Ca3Ga4Pd4 (No. 217) by r2SCAN → average QTAIM atomic volume of Ca 15.3 Å³, average QTAIM atomic volume of Pd 24.1 Å³, average QTAIM atomic volume of Ga 21.4 Å³